r²SCAN (VASP) predicts that one Si atom replacing one C atom at the (3,1)-type single Shockley SF on (0001) in SiC (space group P6_3mc) (4H stacking, Zhdanov numbers ordered toward the Si-polar face, net charge 0, vs. its bulk k site) (remark: not checked against measurements) has a site energy (0.9 Å from the fault's middle towards the cation face, in cubic stacking) of 0.007 eV, a site energy (1.6 Å from the fault's middle towards the anion face, in cubic stacking) of 0.025 eV, a site energy (3.5 Å from the fault's middle towards the cation face, in hexagonal stacking) of 0.019 eV, a site energy (4.1 Å from the fault's middle towards the anion face, in hexagonal stacking) of 0.036 eV and a site energy (14.2 Å from the fault's middle towards the anion face, in hexagonal stacking) of 0.041 eV.